DFT results

| compound | symmetry | method | result |
|---|---|---|---|
| tetragonal Cr1 Ir4 | I4/m | DFT-r2SCAN | sizes of spin moments (with spin-orbit coupling, Cr) 2.49 μB |
| orthorhombic Mn1 O6 Pu1 Ra2 | Fmmm | r²SCAN+U | sizes of spin moments (with spin-orbit coupling, Mn) 3.30 μB; sizes of spin moments (with spin-orbit coupling, Pu) 2.65 μB |
| rhombohedral K4 Np3 S8 Ti1 | R-3m | r²SCAN+rVV10 | sizes of spin moments (with spin-orbit coupling, Np) 3.41 μB; sizes of spin moments (with spin-orbit coupling, Ti) 1.09 μB; net spin moment (with spin-orbit coupling) 12.62 μB per formula unit |
| monoclinic Br5 Cu1 Fe1 Tl1 | C2/c | r²SCAN+U+rVV10 | sizes of spin moments (with spin-orbit coupling, Cu) 0.44 μB; sizes of spin moments (with spin-orbit coupling, Fe) 3.61 μB; net spin moment (with spin-orbit coupling) 4.99 μB per formula unit |
| Ni5Pt3 | Cmmm | DFT-r2SCAN | sizes of spin moments (with spin-orbit coupling, Ni) 0.93 μB; sizes of spin moments (with spin-orbit coupling, Pt) 0.38 μB; net spin moment (with spin-orbit coupling) 5.39 μB per formula unit |
| trigonal Cr1 In1 O6 Te1 | P-31c | r²SCAN+U | sizes of spin moments (with spin-orbit coupling, Cr) 2.41 μB |
| AcIn2PuTe4 | P2/m | r²SCAN+rVV10 | sizes of spin moments (with spin-orbit coupling, Pu) 4.85 μB |
| hexagonal Al2 Fe1 Hf6 | P-62m | DFT-r2SCAN | sizes of spin moments (with spin-orbit coupling, Fe) 1.26 μB |
| triclinic Co1 O14 S2 Te2 Y2 | P-1 | r²SCAN+U | sizes of spin moments (with spin-orbit coupling, Co) 2.61 μB; net spin moment (with spin-orbit coupling) 3.00 μB per formula unit |
| hexagonal Eu2 Pt1 Si3 | P6/mmm | DFT-r2SCAN | sizes of spin moments (with spin-orbit coupling, Eu) 6.69 μB; net spin moment (with spin-orbit coupling) 6.90 μB per formula unit |
| NaCe5Te8 | I-4 | r²SCAN+rVV10 | sizes of spin moments (with spin-orbit coupling, Ce) 1.03 μB; net spin moment (with spin-orbit coupling) 0.99 μB per formula unit |
| monoclinic Ir1 Li3 Mg2 O6 | C2/m | DFT-r2SCAN | sizes of spin moments (with spin-orbit coupling, Ir) 0.75 μB; sizes of spin moments (with spin-orbit coupling, O) 0.10 μB |
| tetragonal Cr1 Hf2 Si2 | P4/mbm | DFT-r2SCAN | sizes of spin moments (with spin-orbit coupling, Cr) 2.56 μB |
| tetragonal Fe1 Ir2 Rh5 | I4/mmm | DFT-r2SCAN | sizes of spin moments (with spin-orbit coupling, Fe) 3.39 μB |
| orthorhombic Co1 Sn2 Sr1 | Cmcm | DFT-r2SCAN | sizes of spin moments (with spin-orbit coupling, Co) 1.02 μB |
| cubic Ca6 O8 Pu1 | Fm-3m | DFT-r2SCAN | sizes of spin moments (with spin-orbit coupling, Pu) 3.40 μB; net spin moment (with spin-orbit coupling) 3.86 μB per formula unit |
| orthorhombic Au2 Ge1 Mn1 | Pmma | DFT-r2SCAN | sizes of spin moments (with spin-orbit coupling, Mn) 4.09 μB |
| monoclinic ordered K0.5Na1.5NpS3 | C2/m | DFT-r2SCAN | sizes of spin moments (with spin-orbit coupling, Np) 2.70 μB |
| monoclinic Ce1 K3 Pu2 Se6 | C2/m | r²SCAN+rVV10 | sizes of spin moments (with spin-orbit coupling, Ce) 1.01 μB; sizes of spin moments (with spin-orbit coupling, Pu) 4.66 μB; net spin moment (with spin-orbit coupling) 10.71 μB per formula unit |
| monoclinic Au2 Br6 V1 | C2/c | r²SCAN+U+rVV10 | sizes of spin moments (with spin-orbit coupling, V) 1.38 μB; net spin moment (with spin-orbit coupling) 1.16 μB per formula unit |
| monoclinic Ba3 Na2 Pa1 S6 | C2/m | r²SCAN+rVV10 | sizes of spin moments (with spin-orbit coupling, Pa) 0.86 μB; net spin moment (with spin-orbit coupling) 0.93 μB per formula unit |
| CsPu2Cl7 | Cmmm | r²SCAN+rVV10 | sizes of spin moments (with spin-orbit coupling, Pu) 4.53 μB |
| monoclinic Ba1 Co4 O7 Yb1 | Cc | r²SCAN+U | sizes of spin moments (with spin-orbit coupling, Yb) 0.84 μB; net spin moment (with spin-orbit coupling) 1.91 μB per formula unit |
| monoclinic Ag1 Br4 Hg1 | C2/m | r²SCAN+rVV10 | sizes of spin moments (with spin-orbit coupling, Ag) 0.26 μB |
| monoclinic Br8 Mn1 Sn2 Sr1 | P2/m | r²SCAN+U+rVV10 | sizes of spin moments (with spin-orbit coupling, Mn) 4.56 μB |
| trigonal Cr1 F6 Tl1 Zn1 | P312 | r²SCAN+U | sizes of spin moments (with spin-orbit coupling, Cr) 2.42 μB; net spin moment (with spin-orbit coupling) 3.00 μB per formula unit |
| orthorhombic Cu4 Ni1 Pt3 | Immm | DFT-r2SCAN | sizes of spin moments (with spin-orbit coupling, Ni) 0.94 μB |
| Na2PbVBr6 | R3 | r²SCAN+U+rVV10 | sizes of spin moments (with spin-orbit coupling, V) 2.60 μB; net spin moment (with spin-orbit coupling) 3.00 μB per formula unit |
| Ta14NbV | Cmmm | DFT-r2SCAN | sizes of spin moments (with spin-orbit coupling, V) 1.55 μB |
| trigonal C2 Ga2 Ta3 V1 | P3m1 | DFT-r2SCAN | sizes of spin moments (with spin-orbit coupling, V) 0.31 μB |
| rhombohedral Hf1 Sc1 | R-3m | DFT-r2SCAN | sizes of spin moments (with spin-orbit coupling, Sc) 0.40 μB |
| orthorhombic I4 Li2 V1 | Cmmm | r²SCAN+U+rVV10 | sizes of spin moments (with spin-orbit coupling, V) 2.71 μB |